DFT results

r2SCAN+rVV10 run on SbSiSe3 (R-3) finished: formation energy = -0.38 eV per atom
DFT-r2SCAN run on BeB2 (Fmm2) finished: formation energy = -0.03 eV per atom [observed: BeB2 (phase not stated): formation enthalpy = -15.5 kcal/mol, or -0.224 eV/atom (298 K)]
DFT-HSE06 run on AlGeSbO₆ (P312) finished: formation energy = -1.95 eV per atom
DFT-r2SCAN run on Sc₂(SeO₃)₃·3H₂O (R3c) finished: formation energy = -1.59 eV per atom
r2SCAN+rVV10 run on LiTaN₂ (R-3m) finished: formation energy = -1.27 eV per atom
DFT-r2SCAN run on RuSb (Pnma) finished: formation energy = -0.15 eV per atom
DFT-r2SCAN run on Li2SnSe3 (Cc) finished: formation energy = -0.96 eV per atom
DFT-r2SCAN run on La₂SiI (P6₃/mmc) finished: formation energy = -1.19 eV per atom